First-principles data

crystal; system; method; remark; incorporation energy of ½F2 into the O vacancy (initial charge 0, final charge +1, Fermi energy at the CBM, negative if exothermic) [eV]
fluorine-on-oxygen substitutional defect in InGaZnO4 (amorphous, low density, 5.24 g/cm³); 4-fold O site, pre-defect distances 1.99/2.00 Å to Zn and 2.05/2.16 Å to In; DD-PBE0; "a learned potential made the glass; not checked against measurements; one site in one model; includes a lasting rearrangement of the glass"; -3.80